According to r²SCAN, a CaCl2-type PtO2(110) slab (15.9 Å slab) has an E_vac − EF of 7.0 eV.

According to HSE06, the (110) surface of Mn2CoAl (space group P4mm) (4.0 Å film) has an E_vac − EF of 4.4 eV.

According to HSEsol, the (001) surface of BaAg4Sb2 (space group P42/mnm) (11.2 Å film) has an E_vac − EF of 4.2 eV.

According to r²SCAN, a TiIr5(010) slab (space group Cmmm) (11.6 Å slab) has an E_vac − EF of 5.0 eV.

According to LDA, a Zr2Ni7(001) slab (space group C2/m) (17.9 Å slab) has an E_vac − EF of 5.1 eV.

At the PBEsol level, a WMoPd4(101) slab (space group P4/mmm) (10.6 Å slab) shows an E_vac − EF of 4.6 eV.

At the LDA level, an Y5HfP6(010) slab (space group C2/m) (11.7 Å slab) shows an E_vac − EF of 3.6 eV.

At the HSE06 level, a PdAuAl4(101) slab (space group P4/mmm) (3.4 Å slab) (remark: doubtful) shows an E_vac − EF of 4.3 eV.

According to HSE06, a VPd3Cu2(101) slab (space group P4/mmm) (13.2 Å slab) has an E_vac − EF of 4.4 eV.

At the PBEsol level, an AgSnSb(110) slab (space group F-43m) (4.8 Å slab) shows an E_vac − EF of 4.4 eV.

According to PBEsol, the (001) surface of Hf2Sn (space group I4/mmm) (14.4 Å film) has an E_vac − EF of 4.0 eV.

According to r²SCAN, the (110) surface of TiCoNiCu (space group P4mm) (4.2 Å film) (remark: doubtful) has an E_vac − EF of 4.4 eV.